According to r2SCAN on HSE06 geometries, the Hᵢ-Si_Zr associate in monoclinic zirconium dioxide (charge 0, spin 1/2, about C1 symmetry, nucleus: Zr with 7 O at 2.04 to 2.27 Å, 3.37 Å from the atom with the most spin) (remark: this charge is never the stable one; the isotropic part is numerically unsure by about 3 MHz; the isotropic part lacks core polarization; in a test radical the isotropic part was over 25% off the all-electron value) has an isotropic component of the ⁹¹Zr hyperfine tensor of -6.46 MHz.
At the DD-PBE0 on HSE06 geometries level, the V_O-W_Hf associate in ordered Hf₀.₅Zr₀.₅O₂ (Pc) (polar orthorhombic phase, Hf and Zr in alternate (001) planes, charge -1, spin 1/2, on the O site with 1 Hf and 2 Zr at a mean 2.11 Å, about C1 symmetry, nucleus: Zr with 6 O at 2.02 to 2.27 Å, 3.1 Å from the atom with the most spin) (remark: hardly checked against measurements for such a metal; this charge is never the stable one; the ground state is unsure; the isotropic part is numerically unsure by about 3 MHz; the isotropic part lacks core polarization) shows an isotropic component of the ⁹¹Zr hyperfine tensor of 3.25 MHz.